DFT results

Calculations on LaPdGeP in P4/nmm, #129 with HSE06 hybrid DFT yield an electronic DOS in a window of about ±0.2 eV centered on the Fermi energy of 0.344 states/eV per atom.
With AM05, we obtain for TiNbVW in F-43m, #216 (under 6 GPa) (remark: without LO-TO splitting) a highest-frequency Γ mode without LO–TO splitting of 261 cm⁻¹.
Calculations on V2Mo2SSe7 in P3m1 with r2SCAN+SOC yield an electronic DOS in a window of about ±0.4 eV centered on the Fermi energy of 0.144 states/eV per atom, a largest atomic spin magnetic moment of 1.107 μB and a largest single-atom μ<sub>orb</sub> (magnitude) of 0.008 μB.
Calculations on TiWS<sub>2</sub>Te<sub>2</sub> in P-6m2, #187 (uniaxial strain ε = +2% along [11-20]) with r2SCAN+rVV10 yield an a-axis length of 3.442 Å, a lattice parameter c of 13.04 Å, a crystallographic density D<sub>x</sub> of 6.758 g cm⁻³, a mean nearest-neighbour distance of 2.589 Å, a smallest first-neighbour distance of tellurium of 2.705 Å and a largest Te–ligand distance in the first coordination shell of 2.719 Å.